First-principles data

cubic AuMn (#221) by LDA (VWN) (remark: not the ground state) => density of states N(E) averaged over approximately EF ± 0.2 eV 0.715 states/eV per atom, average electron speed at the Fermi level 5.487 10⁵ m/s, electron spin polarization in an energy window around EF -54.07 %, maximum site-projected spin moment 3.757 Bohr magnetons; vs measured: AuMn (distorted CsCl type, P4/mmm): ordered moment 3.5 μB (for Mn)
trigonal TiMoS2Se2 (#156) by DFT (LDA) (remark: doubtful) => density of states N(E) averaged over approximately EF ± 0.2 eV 0.231 states/eV per atom
hexagonal ZrTiMoC (#187) by DFT-r2SCAN => density of states N(E) averaged over approximately EF ± 0.2 eV 0.882 states/eV per atom
trigonal Hf3Se5Te (#156) by r2SCAN+rVV10 (remark: doubtful) => density of states N(E) averaged over approximately EF ± 0.2 eV 0.081 states/eV per atom
tetragonal Ba3CaAs2O (#123) by DFT-r2SCAN => density of states N(E) averaged over approximately EF ± 0.2 eV 0.122 states/eV per atom
monoclinic Ir4GeSi3 (#6) by LAK => density of states N(E) averaged over approximately EF ± 0.2 eV 0.442 states/eV per atom
LaNiGa2 (Cmmm), at 12 GPa by DFT (LDA) => density of states N(E) averaged over approximately EF ± 0.2 eV 0.667 states/eV per atom
CrCo3 (R-3m) by BLYP => density of states N(E) averaged over approximately EF ± 0.2 eV 1.422 states/eV per atom, average electron speed at the Fermi level 2.659 10⁵ m/s, electron spin polarization in an energy window around EF -30.06 %, maximum site-projected spin moment 1.681 Bohr magnetons
orthorhombic Nb3Mo3PtAl (#25), -3% uniaxial strain parallel to [100] by DFT-PBEsol => density of states N(E) averaged over approximately EF ± 0.2 eV 1.111 states/eV per atom, strain-induced change in total energy 17.97 meV per atom, uniaxial stress (+ tensile, − compressive) -12.08 GPa
hcp yttrium by revPBE => density of states N(E) averaged over approximately EF ± 0.2 eV 1.991 states/eV per atom, average electron speed at the Fermi level 2.755 10⁵ m/s
trigonal CrMoN2 (#156), in the unit cell of WMoN2 by r2SCAN+rVV10 => density of states N(E) averaged over approximately EF ± 0.2 eV 0.279 states/eV per atom, electron spin polarization in an energy window around EF 17.84 %, maximum site-projected spin moment 2.300 Bohr magnetons
TiAl (R-3m) by DFT-r2SCAN => density of states N(E) averaged over approximately EF ± 0.2 eV 1.042 states/eV per atom